* PdHfSi (Pnma, no. 62): PBEsol (remark: doubtful: it includes the strain energy of another functional's geometry) heat of formation -1.0 eV/atom
* ordered In0.5Ga0.5N (Pmn2_1, no. 31), (100) slab, t_film = 8.5 Å: PBE E_vac − E_VBM 5.4 eV